Computed values

* a single Cu adatom on Ta(110) with Ir in a quarter of its top layer: r²SCAN+rVV10 (remark: the added element's arrangement is assumed) distance to the closest Ta atom at the transition state for the easiest surface hop 2.48 Å, transition-state height above the clean surface's topmost atom, for the lowest-barrier hop 2.01 Å, q_Bader(TS), lowest-barrier hop -0.36 e, magnitude of the adatom's Hirshfeld spin moment at the transition state of the lowest-barrier hop 0.00 μ_B